r²SCAN+rVV10 run on Hf2NbTe2 (I4/mmm) finished: theoretical density = 9.75 g/cm³, E_hull (compound itself excluded from the hull) = -39 meV/atom, energy of cohesion = 5.72 eV/atom, Fermi-level density of states = 0.43 per eV per atom
r²SCAN+rVV10 run on tellurium-I finished: theoretical density = 6.19 g/cm³, energy of cohesion = 2.51 eV/atom [observed: density 6.24 g/cm³ (hexagonal-rhombohedral, metallic), cohesive energy 2 eV per atom]
r²SCAN+rVV10 run on Ag3NbTe2Se2 (Cmm2, #35) finished: V/N = 30.2 Å³ per atom
r²SCAN run on NbVP(210) surface (Pnma, #62) (remark: on (210), next to Nb) finished: energy barrier for H2O dissociation from the molecularly adsorbed state (r²SCAN) = 0.65 eV, DFT-r2SCAN transition-state energy for bond cleavage in H2O = -0.152 eV